Simulation summary

Compound	Space group	Case	Method	Remark	Result
HfF₄(100) surface	-	reaction Hf* + 4 F* + 3 iPrOH(g) → Hf vacancy + HfF(OiPr)3(g) + 3 HF(g) at a top Hf atom (originally bonded to 6 F), 1.52 nm² cell	ωB97M-V//r2SCAN+rVV10	r2SCAN+rVV10 missed its lab check on which materials etch	overall ΔE per removed atom 4.80 eV
tetragonal HfSiO₄ (hafnium silicate)	I4₁/amd, #141	B–P complex (BSi–PSi), charge -1, spin 1/2, about C1 symmetry, nucleus: Hf with 8 O at 2.11 to 2.27 Å, 3.48 Å from the atom with the most spin	r2SCAN on HSE06 geometries	this charge is never the stable one	local spin population from Voronoi analysis 0.009 electrons
hexagonal MoP (molybdenum phosphide)	P6̄m2, #187	Li diffusing by the vacancy mechanism, on Mo's site, paired with a vacancy of Mo	PBEsol on r2SCAN geometries	not checked against measurements; a structure wasn't relaxed in its final electronic state; a saddle isn't fully relaxed; activation energies built on it missed their lab check	activation energy for migration within the (001) plane 4.06 eV; Em (3D), upper bound 5.55 eV; highest transition-state energy among the impurity hops, referenced to the ground-state impurity–vacancy complex 0.70 eV
O-covered Ir(111) (0.25 ML, fcc sites, 2×2)	-	Si atom (in C2H7NSi; bonded to H and N, and to O and Ir of the surface) of reacted SiH3(NMe2) (split into C2H7NSi (on Ir and O), H (on Ir) and OH (with O from the slab, with no bond to the surface)), coverage 0.98 per nm²	RPBE ΔSCF on r2SCAN+rVV10 geometries	not checked against measurements; other products may be lower	core-level Si 2p3/2 binding-energy shift (relative to Si bonded to 3 H and N in gaseous SiH3(NMe2), after adding the adsorbate-free surface's work function) -0.90 eV